First-principles data

TiV3 (space group Fm-3m), magnesium on the titanium site (Mg_Ti), on 1 of 8 sublattice sites by PBEsol+DMFT → largest screened d-shell local moment in the paramagnetic phase 0.623 μB, max. d-shell μ_inst 2.059 μB
BiHgPSr2 (space group P-1), tin on the bismuth site (SnBi), on 1 of 6 sublattice sites by DFT-PBEsol → calculated HOMO-LUMO energy gap ΔE_HL 0.000 eV
Co3NRh (space group Pm-3m), carbon on the nitrogen site (CN), on 1 of 8 sublattice sites by DFT-PBEsol → near-Fermi-level density of states (DOS, window half-width ≈ 0.4 eV) 1.237 states/eV per atom, electron spin polarization in an energy window around E_F -46.18 %, maximum local spin moment 1.570 μB
PtSiY2 (space group P21/m) by DFT (r2SCAN) → smallest interatomic separation 2.668 Å